Simulation summary

transition-state theory on optB88-vdW//r2SCAN+rVV10 gives the reaction Mo(C6H6)2 → C12H11Mo* + H* (by C-H scission) at a full inhibitor layer of butanethiol (bound by BuSH → C4H9S* + ½ H2; 6.1 per nm²), less one molecule per cell, on clean W(110) (1.48 nm² supercell, gas pressure 10 Pa) (remark: not checked against measurements; from a constrained structure, not a true saddle; the inhibitors move aside, over an unknown barrier; the reference layer relaxed to a lower form; the top may be a constrained point on the way into the layer; with estimated vibrations) a log10(k/s⁻¹) from the adsorbed state at 250 °C of -6.1 and a log10 of the back-reaction rate constant in s⁻¹ at 250 °C of 8.3. transition-state theory on rev-vdW-DF2//r2SCAN+rVV10 gives the reaction N-H* + Hf(NMe2)4 → N-Hf(NMe2)3* + HNMe2 (Hf(NMe2)4 = tetrakis(dimethylamido)hafnium) at a full inhibitor layer of 1,2-ethanedithiol (bound by ethanedithiol + NH2* → C2H5S2* + NH3; 3.4 per nm²), less one molecule per cell, on amorphous Si3N4 with 4.3 NH2 and 4.3 NH per nm² (1.16 nm² cell, gas at 10 Pa) (remark: not checked against measurements; its edge-sharing tetrahedra may be unusually reactive; one patch of a glass that a learned potential made; the reference layer relaxed to a lower form; the slab has a lower form; with estimated vibrations) a log10(k/s⁻¹) from the adsorbed state at 250 °C of -10.2. transition-state theory on optB88-vdW//r2SCAN+rVV10 predicts that the reaction C4H12NSi* + H2 → C4H13NSi + H* at a full inhibitor layer of bis(dimethylamino)dimethylsilane (bound by SiMe2(NMe2)2 + H* → SiC4H12N* + C2H7N; 2.8 per nm²) on (0001) surface of wurtzite CoO bearing 5.7 bridging OH groups per square nanometre, representing cobalt native oxide (1.40 nm² supercell, gas pressure 10 Pa) (remark: r2SCAN+rVV10 missed its lab check on layers' densities and losses; a higher saddle may lie on the way; this method nearly closes the oxide's gap; with estimated vibrations) has a log10(k/s⁻¹) from the adsorbed state at 250 °C of -12.5. transition-state theory on rev-vdW-DF2//r2SCAN+rVV10 predicts that the reaction [C6H6N]* + Ru(EtCp)2 → EtCp* + [C6H6N]Ru(EtCp) (Ru(EtCp)2 = bis(ethylcyclopentadienyl)ruthenium) at a full inhibitor layer of aniline (bound by aniline → C6H6N* + ½ H2; 5.4 per nm²), less one molecule per cell, on clean Cu(111) (1.48 nm² supercell, gas pressure 10 Pa) (remark: not checked against measurements; a higher saddle may lie on the way; a surface atom is drawn up, over an unknown barrier; an inhibitor lifts off the surface, over an unknown barrier; from a constrained structure, not a true saddle; the products lie above the transition state; with estimated vibrations) has a log10(k/s⁻¹) from the adsorbed state at 250 °C of -20.7. transition-state theory on rev-vdW-DF2//r2SCAN+rVV10 gives the reaction [C6H4N3]* + Hf(NMe2)4 → NMe2* + [C6H4N3]Hf(NMe2)3* (Hf(NMe2)4 = tetrakis(dimethylamido)hafnium) at a full inhibitor layer of benzotriazole (bound by benzotriazole + OH* → C6H4N3* + H2O; 4.2 per nm²) on amorphous HfO2 with 6.7 OH per nm² (1.19 nm² cell, gas at 10 Pa) (remark: not checked against measurements; from a constrained structure, not a true saddle; one patch of a glass that a learned potential made; with estimated vibrations) a log10(k/s⁻¹) from the adsorbed state at 250 °C of -17.1. transition-state theory on optB88-vdW//r2SCAN+rVV10 gives the reaction MoF6 → MoF5* + F* at a full inhibitor layer of butylphosphonic acid (bound by BuPO3H2 + OH* → PC4H10O3* + H2O; 5.4 per nm²), less one molecule per cell, on amorphous Al2O3 with 7.2 OH per nm² (1.11 nm² cell, gas at 10 Pa) (remark: not checked against measurements; a higher saddle may lie on the way; an unconfirmed saddle; one patch of a glass that a learned potential made; the reference layer relaxed to a lower form; the slab has a lower form; with estimated vibrations) a log10(k/s⁻¹) from the adsorbed state at 400 °C of 2.2. transition-state theory on ωB97M-V//r2SCAN+rVV10 predicts that the reaction F* + Hf(MeCp)2Me(OMe) → OMe* + Hf(MeCp)2MeF (Hf(MeCp)2Me(OMe) = methoxo(methyl)bis(methylcyclopentadienyl)hafnium) on amorphous SiO2 bearing 4.1 fluorine atoms per square nanometer (1.45 nm² supercell, gas pressure 10 Pa) (remark: r2SCAN+rVV10 missed its lab check on sticking probabilities; a higher saddle may lie on the way; an unconfirmed saddle; from a constrained structure, not a true saddle; one patch of a glass that a learned potential made; the adsorbed molecule has a nearly broken bond; the slab has a lower form) has a log10(k/s⁻¹) from the adsorbed state at 250 °C of 6.6. transition-state theory on optB88-vdW//r2SCAN+rVV10 predicts that the reaction [C12H28NSi]* + Ru(EtCp)2 → EtCp* + [C12H28NSi]Ru(EtCp)* (Ru(EtCp)2 = bis(ethylcyclopentadienyl)ruthenium) at a full inhibitor layer of (dimethylamino)dimethyl(octyl)silane (bound by SiMe2(nOct)(NMe2) → SiC12H28N* + ½ H2; 1.1 per nm²) on clean (100) surface of TiN (1.78 nm² supercell, gas pressure 10 Pa) (remark: not checked against measurements; from a constrained structure, not a true saddle; its electronic state is in doubt; with estimated vibrations) has a log10(k/s⁻¹) from the adsorbed state at 250 °C of -35.8.